DFT results

- InPo in Pm3̄m: r2SCAN+rVV10 bulk modulus B 43 GPa
- Ta-Mo-Ga compound Ta₇Mo₂Ga₃ in P4₂/mmc, (103)-oriented surface: r²SCAN surface energy per unit area 2.43 J/m2
- LiMgPt in Cmcm: r²SCAN 300 K resistivity of 8-nm-wide square nanowires calculated with the r²SCAN functional 22.3 μΩ cm
- MgCoIrS₄ (magnesium cobalt iridium sulfide) in Imma, (110)-oriented surface, without spin polarization: r²SCAN surface energy per unit area 0.95 J/m2